Task: estimate the harmonic transition-state theory on optB88-vdW//rev-vdW-DF2 result for the reaction Ir(CO)* → Ir* + CO* on Ir(100) (remark: the same calculation in rev-vdW-DF2 missed its lab check on barriers).
Answer: log10(k_f/s⁻¹) at 200 °C 7.5, log10(k_f/s⁻¹) at 300 °C 8.3, log10(k_f/s⁻¹) at 400 °C 9.0 and log₁₀(k_−1/s⁻¹), reverse step, per site with θ = 1 for each reacting adsorbate, T = 300 °C 7.7

Task: estimate the harmonic transition-state theory on RPBE//rev-vdW-DF2 result for CH₃CO* dissociation into CH₃* and CO* on Rh(100).
Answer: log10(k_f/s⁻¹) at 200 °C 2.1, log10(k_f/s⁻¹) at 300 °C 4.1, log10(k_f/s⁻¹) at 400 °C 5.5 and log₁₀(k_−1/s⁻¹), reverse step, per site with θ = 1 for each reacting adsorbate, T = 300 °C -0.7

Task: estimate the harmonic transition-state theory on rev-vdW-DF2 result for the reaction Mo((CH3)3CN)2Cl2* → Mo(CH3C(CH2)(CH3)N)((CH3)3CN)Cl2* + H* on Mo(110) precovered with 11.4 H per nm² (in-plane cell area 1.75 nm²) (remark: this method missed its lab check on clean surfaces' barriers; may be too fast, as any rise to the separated fragments isn't counted).
Answer: log10(k_f/s⁻¹) at 200 °C 6.1, log10(k_f/s⁻¹) at 300 °C 7.3, log10(k_f/s⁻¹) at 400 °C 8.1 and log10 of the reactive sticking coefficient at 300 °C, neglecting site blocking by the layer 0.0

Task: estimate the harmonic transition-state theory on r²SCAN+rVV10//rev-vdW-DF2 result for *AlH(CH₃)₂Cl → *AlH(CH₃)₂ + *Cl on the Al/Ru-terminated RuAl(110) facet (remark: the same calculation in rev-vdW-DF2 missed its lab check on barriers; the saddle is mainly another motion than the bond's breaking; the slab's lower magnetic state isn't used; further bonds break past the saddle).
Answer: log10(k_f/s⁻¹) at 200 °C 13.0, log10(k_f/s⁻¹) at 300 °C 13.0, log10(k_f/s⁻¹) at 400 °C 13.0 and log₁₀(k_−1/s⁻¹), reverse step, per site with θ = 1 for each reacting adsorbate, T = 300 °C 8.3

Task: estimate the harmonic transition-state theory on optB88-vdW//rev-vdW-DF2 result for the reaction N2O* → N2* + O* on Ru(0001) precovered with 1.3 hfac per nm² (1.59 nm² cell, hfac: hexafluoroacetylacetonate) (remark: the same calculation in rev-vdW-DF2 missed its lab check on clean surfaces' barriers).
Answer: log10(k_f/s⁻¹) at 200 °C 11.7, log10(k_f/s⁻¹) at 300 °C 11.9, log10(k_f/s⁻¹) at 400 °C 12.0, log₁₀(k_−1/s⁻¹), reverse step, per site with θ = 1 for each reacting adsorbate, T = 300 °C -16.0 and log10 of the reactive sticking coefficient at 300 °C, neglecting site blocking by the layer 0.0

Task: estimate the harmonic transition-state theory on r²SCAN+rVV10//rev-vdW-DF2 result for the reaction Hf(cyclo[CCHCHCHCH])Cl* → Hf(cyclo[CCHCHCHCH])* + Cl* on Hf/N-terminated HfN(100) (remark: the same calculation in rev-vdW-DF2 missed its lab check on barriers).
Answer: log10(k_f/s⁻¹) at 200 °C -0.6, log10(k_f/s⁻¹) at 300 °C 1.7, log10(k_f/s⁻¹) at 400 °C 3.4 and log₁₀(k_−1/s⁻¹), reverse step, per site with θ = 1 for each reacting adsorbate, T = 300 °C 8.2

Q: What does harmonic transition-state theory on optB88-vdW//rev-vdW-DF2 give for the reaction Al(Me-amd)(CH3)* → Al(CH3)* + Me-amd* on Al/Cu-terminated θ-CuAl2(101) (Me-amd: N,N'-dimethylacetamidinate) (remark: the same calculation in rev-vdW-DF2 missed its lab check on barriers)?
A: The log10(k_f/s⁻¹) at 200 °C is 5.8, the log10(k_f/s⁻¹) at 300 °C is 6.8, the log10(k_f/s⁻¹) at 400 °C is 7.5 and the log₁₀(k_−1/s⁻¹), reverse step, per site with θ = 1 for each reacting adsorbate, T = 300 °C is 10.1.

Task: estimate the harmonic transition-state theory on optB88-vdW//rev-vdW-DF2 result for the reaction Ni(iPr-amd)2* → Ni(CH3CH(CH2)NC(CH3)NCH(CH3)CH3)(iPr-amd)* + H* on Al/Ni-terminated NiAl(110) precovered with 8.5 H per nm² (1.64 nm² cell, iPr-amd: N,N'-diisopropylacetamidinate) (remark: the same calculation in rev-vdW-DF2 missed its lab check on clean surfaces' barriers; the barrier may be too low, as DFT didn't follow the whole path; may be too fast, as any rise to the separated fragments isn't counted).
Answer: log10(k_f/s⁻¹) at 200 °C 1.1, log10(k_f/s⁻¹) at 300 °C 3.1 and log10(k_f/s⁻¹) at 400 °C 4.5

Q: What does harmonic transition-state theory on RPBE//rev-vdW-DF2 give for CH₃N(CH)CH₃(ads) → N(CH₃)₂(ads) + CH(ads) on Al-terminated ZrAl3-type ZrAl₃(110)?
A: The log10(k_f/s⁻¹) at 200 °C is 7.0, the log10(k_f/s⁻¹) at 300 °C is 8.2, the log10(k_f/s⁻¹) at 400 °C is 9.0 and the log₁₀(k_−1/s⁻¹), reverse step, per site with θ = 1 for each reacting adsorbate, T = 300 °C is -4.7.

Task: estimate the harmonic transition-state theory on r²SCAN+rVV10//rev-vdW-DF2 result for the reaction Ti(N(CH3)2)2Cl2* → Ti(CH3NCH2)(N(CH3)2)Cl2* + H* on Si-terminated C54-TiSi2(111) precovered with 5.1 I per nm² (1.36 nm² cell) (remark: the same calculation in rev-vdW-DF2 missed its lab check on clean surfaces' barriers; may be too fast, as any rise to the separated fragments isn't counted).
Answer: log10(k_f/s⁻¹) at 200 °C -1.0, log10(k_f/s⁻¹) at 300 °C 1.3, log10(k_f/s⁻¹) at 400 °C 2.9 and log10 of the reactive sticking coefficient at 300 °C, neglecting site blocking by the layer -11.0